DFT results

## self-trapped hole center in a-Ga2O3 (peroxide configuration, q = +2), within a few Å of an O site at EV, initial d(O–Ga) = 1.81, 1.90, 1.94 Å
HISS results
remark: a learned potential made the glass; not checked against measurements, and a related check on crystals missed; a single hole may be bound too weakly; one site in one model; includes a lasting rearrangement of the glass
effective correlation energy U: -0.11 eV

## gas-phase reaction Zr(N(CH3)2)3Cp → Zr(CH3NCH2)(N(CH3)2)Cp + HN(CH3)2
RPBE//PBE0-D3(BJ) results
remark: the same calculation in ωB97M-V missed its lab check on main-group barriers; the saddle lies below the separated products
activation enthalpy at 298 K (one step): 114.8 kJ/mol

## wurtzite ZnO with Sn on 4.17% of the cation sites and compensating vacancies on 4.17% of the cation sites, stress-free, one quasi-random Zn44Sn2O48 cell
DFT-LDA results
remark: not checked against measurements; the gap is narrow, which makes responses unsure
electromechanical coupling kt²: 14.9 %

## ionization equilibrium [GeCl4(OH)(H2O)]⁻ ⇌ H⁺ + [GeCl4(OH)2]²⁻ in water
DLPNO-CCSD(T)/CBS//B3LYP-D4 plus ωB97M-V/SMD solvation with no outer waters and a literature proton hydration energy results
remark: the same calculation in ωB97M-V/SMD missed its lab check; the method's mean absolute error on like measurements is 4.4 log units
pKa at 25 °C: 5.3

## low-density a-InGaZnO4 model with ρ = 5.24 g·cm⁻³, H atom (neighbours Zn at 1.61 Å (which has 3 O), Zn at 1.72 Å (3 O); nearest O at 2.63 and 2.67 Å) at interstitial H (charge -1; as H on metal; nearest metals Zn at 1.6 Å, Zn at 1.7 Å, Ga at 3.0 Å, In at 3.1 Å and Zn at 3.1 Å)
HSE06 on r2SCAN geometries results
remark: such values missed their lab check, which had only other elements; a learned potential made the glass; usually not the lowest form at this charge; includes a lasting rearrangement of the glass
quadrupole coupling C_Q of ²H: 0.061 MHz
field-gradient asymmetry η: 0.56

## a-InGaZnO (In:Ga:Zn = 3:1:1), H atom (neighbours Zn at 1.76 Å (which has 3 O), In at 1.93 Å (4 O); nearest O at 2.65 and 2.75 Å) at an O vacancy holding two H (charge +2; as one H on metal and a hydroxyl; the missing O was bonded to 1 In and 3 Zn; nearest metals In at 2.0 Å, Zn at 2.1 Å, Zn at 2.3 Å, Zn at 2.8 Å and Zn at 3.1 Å)
r2SCAN meta-GGA results
remark: such values missed their lab check, which had only other elements; a learned potential made the glass
quadrupole coupling C_Q of ²H: 0.060 MHz
field-gradient asymmetry η: 0.14

## conversion of adsorbed CH2C(O)O and adsorbed oxygen into adsorbed CHC(O)O and adsorbed OH on Ru(10-11)
optB88-vdW//rev-vdW-DF2 results
remark: the same calculation in rev-vdW-DF2 missed its lab check
activation barrier from the separately adsorbed reactants: 1.64 eV

## gas-phase dissociation GaEt2Cl → GaEtCl + C2H5
ωB97M-V//ωB97X-D3(BJ) results
remark: not checked against measurements
bond dissociation energy at 0 K: 2.94 eV

## CH3C(CH3)O adsorbed on the Si-terminated C54 TiSi2(111) surface
optB88-vdW//rev-vdW-DF2 results
remark: the same calculation in rev-vdW-DF2 missed its lab check on binding energies
harmonic free energy of adsorption at 10 Pa (200 °C): 0.22 eV
harmonic free energy of adsorption at 10 Pa (300 °C): 0.52 eV
harmonic free energy of adsorption at 10 Pa (400 °C): 0.81 eV

## SiO2 on Si(001), O atom (bonded to 2 Si at 1.62 to 1.66 Å with an angle of 156°; 2.5 Å from the defect's centre; 0.3 Å into the amorphous SiO2 from the interface) at an O vacancy (charge 0; 0.5 Å into the amorphous SiO2 from the interface) in a stack
PBEsol ΔSCF on HSE06 geometries results
remark: atoms' shifts narrowly missed their lab check; one small model of the interface
core-level O 1s binding-energy shift (relative to the same atom without the defect): -0.22 eV
initial-state part of the O 1s shift (relative to the same atom without the defect): 0.07 eV
final-state (screening) part of the O 1s shift (relative to the same atom without the defect): -0.29 eV

## t-phase HfO2 (P42/nmc) doped with 12.5% Ta (cation-site basis) and 6.25% N (anion-site basis), relaxed lattice parameters and positions (zero stress), one Hf28Ta4O60N4 SQS, no configurational averaging
HSE06 on r2SCAN+rVV10 geometries results
remark: not checked against measurements; the tetragonal cell is distorted, and is tetragonal only on average
theoretical band gap (counting any defect levels): 4.65 eV

## gas-phase dissociation Si(iBu)Cl3⁻ → Si(iBu)Cl2⁻ + Cl
ωB97M-V//ωB97X-D3(BJ) results
remark: not checked against measurements
dissociation energy at 0 K: 2.82 eV

## MgO (Fm-3m), C on O's site, charge +1, spin 3/2, about Oh symmetry, nucleus: Mg with 5 O at 1.98 to 2.10 Å and 1 C at 2.25 Å, 2.25 Å from the atom with the most spin, mean of 6 alike
r2SCAN on HSE06 geometries results
quadrupole coupling eQVzz/h of ²⁵Mg: 0.01 MHz
net spin on the atom (in its Voronoi cell): 0.042 electrons

## BePd2 (No. 139), J ⟂ [1-10] within the (110) surface plane, single crystal, Fuchs-Sondheimer-type diffuse surfaces with p = 0
r2SCAN + a Boltzmann size-effect model results
remark: not checked against measurements; its bulk resistivity comes from a calculation that missed its lab check
thin-film resistivity at 295 K (5 nm thick): 12.7 μΩ cm
thin-film resistivity at 295 K (10 nm thick): 9.25 μΩ cm
thin-film resistivity at 295 K (20 nm thick): 7.16 μΩ cm

## a-InZnO (In:Zn = 5:1), O atom (bonded to 4 In; 3.11 Å from the defect) at an O vacancy (charge 0; the missing O was bonded to 3 In and 1 Zn; nearest metals In at 1.8 Å, Zn at 2.4 Å, In at 2.6 Å, In at 2.7 Å and In at 3.0 Å)
HSE06 on r2SCAN geometries results
remark: such values missed their lab check; a learned potential made the glass; it may ionize in a larger cell
quadrupole coupling C_Q of ¹⁷O: 1.28 MHz

## beta-silicon nitride, interstitial titanium atom, charge 0, spin 1, about Ci symmetry, nucleus: Ti with 6 N at 2.44 to 2.46 Å and 6 Si at 2.71 to 2.81 Å, part of the defect and with the most spin
r2SCAN on HSE06 geometries results
remark: not checked against measurements; this charge is never the stable one
quadrupole coupling eQVzz/h of ⁴⁷Ti: 27.5 MHz

## Si(100)-(2×1), with one H on each dimer atom, then modified (H replaced by Cl: 5.1 per nm²), recoil ejection of Cl from the surface, kick along the outward normal to the Cl atom, which has 1 Cl-Si bond to the surface and is outermost, 1.18 nm² cell at 0 K, one trajectory after a recoil of 5.07 eV
r2SCAN molecular dynamics results
greatest force pulling the Cl back: 2.69 eV/Å
rise of the Cl at the greatest force: 0.60 Å
angle of its flight from the normal (as the Cl comes clear): 21 degrees
kinetic energy of its lateral motion (as the Cl comes clear): 0.06 eV
kinetic energy of the slab (as the Cl comes clear): 0.36 eV
largest displacement in the slab (as the Cl comes clear): 0.27 Å

## RhF5 on Si-terminated RhSi(011) (MnP prototype, axes b < a < c)
r2SCAN+rVV10//rev-vdW-DF2 results
remark: the same calculation in rev-vdW-DF2 missed its lab check
adsorption energy (negative if bound): -7.40 eV
formation energy (against Rh(s), HF(g) and H2(g)): -0.83 eV

## the gas-phase reaction WCl5(NH2) → WCl4(NH2) + Cl
a collision-limit estimate on ωB97M(2)//PBE0-D3(BJ) results
remark: not checked against measurements
log10 of an upper bound on the high-pressure rate constant in s⁻¹ (200 °C): -3.7
log10 of an upper bound on the high-pressure rate constant in s⁻¹ (300 °C): -0.1
log10 of an upper bound on the high-pressure rate constant in s⁻¹ (400 °C): 2.5

## gas-phase reaction TiCl3(StBu) → TiCl3(SH) + Me2C=CH2
transition-state theory on CCSD(T)//ωB97M-V results
remark: not checked against measurements; a lower saddle may have been missed
log10 of the high-pressure rate constant in s⁻¹ (200 °C): -3.4
log10 of the high-pressure rate constant in s⁻¹ (300 °C): -0.4
log10 of the high-pressure rate constant in s⁻¹ (400 °C): 1.7

## diamond (carbon), gallium at a substitutional site
HSE06 hybrid DFT results
remark: a charge may not be stable; not checked against measurements
highest stable charge: 1 e

## the reaction Ti(NH3)I3* → Ti(NH2)I3* + H* on N/Ti-terminated TiN(100)
harmonic transition-state theory on r2SCAN+rVV10//rev-vdW-DF2 results
remark: the same calculation in rev-vdW-DF2 missed its lab check on barriers
log10 of the forward rate constant in s⁻¹ (200 °C): 8.1
log10 of the forward rate constant in s⁻¹ (300 °C): 8.8
log10 of the forward rate constant in s⁻¹ (400 °C): 9.3
log10 of the backward rate constant in s⁻¹ (300 °C, per site at unit coverages): 2.8

## Ni/Si-terminated NiSi(111) with adsorbed CHCHCH
r2SCAN+rVV10//rev-vdW-DF2 results
remark: the same calculation in rev-vdW-DF2 missed its lab check
formation energy (against CH4(g) and H2(g)): 2.62 eV

## the first transition state in the aqueous cleavage of the Ga-P bond of Ga(OH)2(H2O)-PH2 (a cluster model of GaP) by acid hydrolysis with H3O⁺, 1 further explicit water, etchant at 1 mol/L, hydrolysis; at this point: H transfer
B3LYP-D4/C-PCM results
Ga-P distance (bond to the leaving group): 2.353 Å
magnitude of the imaginary frequency: 1108 cm-1

## amorphous Al2O3 with 7.2 OH per nm², reaction [C11H19O2]* + MoO2Cl2 → Cl* + [C11H19O2]MoO2Cl* at a full inhibitor layer of 2,2,6,6-tetramethyl-3,5-heptanedione (enol) (bound by Hthd + OH* → C11H19O2* + H2O; 1.8 per nm²), less one molecule per cell,, 1.11 nm² cell
HSE06-D3(BJ)//r2SCAN+rVV10 results
remark: not checked against measurements; one patch of a glass that a learned potential made; the slab has a lower form
transition-state energy (relative to the separated reactants): -0.37 eV
activation barrier (from the adsorbed state): 1.43 eV

## Ti-alloyed polar Pca2₁ HfO2 with Ti on 6.25% of cation sites, (001)-oriented film at +1% biaxial strain, single Hf30Ti2O64 special quasirandom structure
r2SCAN+rVV10 results
mean Bader charge of Ti: 2.36 e
mean Bader charge of Hf: 2.73 e
mean Bader charge of O: -1.36 e

## a free-standing (001) film of 6 cation layers cut from brookite (Pbca) TiO2, indexed on a 9.2 × 5.4 × 5.1 Å cell, with 3 H2O taken up on each face per 50 Å² cell
r2SCAN+rVV10 results
remark: not checked against measurements; sensitive to the arrangement of H
magnitude of the difference between its faces' vacuum levels: 0.00 eV
change in ionisation energy from the bare film (from the bulk band edge, mean of both faces): -0.56 eV

## gas-phase reaction ZnClBr → ZnCl + Br
ωB97M(2)//PBE0-D3(BJ) results
bond dissociation enthalpy at 298 K: 378.6 kJ/mol

## 2H-aluminum nitride, vacancy-assisted diffusion of substitutional indium on aluminum sites, path: the lowest for long-range travel within one plane, charge -3
r2SCAN meta-GGA results
remark: a rival form or path lies close; not checked against measurements
lowest principal value of the saddle's elastic dipole less the ground state's orientation average (positive if it expands the crystal): -14.2 eV
middle principal value of the saddle's elastic dipole less the ground state's orientation average (positive if it expands the crystal): 0.8 eV
highest principal value of the saddle's elastic dipole less the ground state's orientation average (positive if it expands the crystal): 6.3 eV

## cubic rocksalt (B1) AlN with magnesium and silicon substituting 4.17% and 4.17% of the cations, respectively, relaxed lattice parameters and positions (zero stress), one Al44Mg2Si2N48 SQS, no configurational averaging
r2SCAN+rVV10 results
remark: not checked against measurements
lattice constant a: 4.038 Å

## isolated Se⁰–Mo⁰ atom pair, minimum-energy electronic state among those found
scalar-relativistic r2SCAN results
energy of the next electron configuration found above the lowest (1.5 Å apart): 0.32 eV
energy of the next electron configuration found above the lowest (1.6 Å apart): 0.17 eV
energy of the next electron configuration found above the lowest (1.8 Å apart): 0.32 eV
energy of the next electron configuration found above the lowest (2 Å apart): 0.75 eV

## amorphous Ta2O5 with 4.7 OH/nm², reaction O-H* + RuCpEt(CO)2 → O-RuEt(CO)2* + CpH (RuCpEt(CO)2 = dicarbonyl(cyclopentadienyl)(ethyl)ruthenium), slab cell with a surface area of 1.27 nm²
rev-vdW-DF2//r2SCAN+rVV10 results
remark: not checked against measurements; one patch of a glass that a learned potential made; the slab has a lower form
reaction energy (from the separated reactants to the adsorbed products): -0.10 eV
reaction energy (from the separated reactants to the separated products): 0.83 eV
desorption energy of the gaseous product: 0.94 eV